With vdW-DF-C09, we obtain for MgIn₂SiO₆ [P6̄m2, #187] a V/N of 12 A^3/atom.

Calculations on In₄Ga₂As₃Sb₃ [Amm2, #38] (external pressure of 6 GPa) with PBE+D4 yield a V/N of 22 A^3/atom.